Calculated properties

1. Au2GaY3 [P4/mmm], +1.5% uniaxial strain along [100]: HSE calculated energy gap 0.00 eV